DFT results

trigonal C₄HfSi₂W (P3m1) by PET-OMAD-S (machine-learned potential) -> lowest zone-center optical phonon frequency (negative if imaginary) 63.35 cm⁻¹
monoclinic Ag₃Sb₁₁ (Cm) by PET-OMat-S (machine-learned potential) -> lowest zone-center optical phonon frequency (negative if imaginary) 20.42 cm⁻¹